- Sr5CrN5 in #12: r²SCAN bulk/shear modulus ratio 1.79, speed of sound (longitudinal) 4.63 km s⁻¹, transverse sound velocity 2.62 km s⁻¹, mean sound speed 2.92 km s⁻¹, ΘD 313 K, lower limit of lattice thermal conductivity 0.71 W/mK
- Ba6Mg7 in #166: r²SCAN (remark: metallic, and in good metals electrons carry most of the heat) bulk/shear modulus ratio 1.96, speed of sound (longitudinal) 2.91 km s⁻¹, transverse sound velocity 1.60 km s⁻¹, mean sound speed 1.78 km s⁻¹, ΘD 157 K, lower limit of lattice thermal conductivity 0.30 W/mK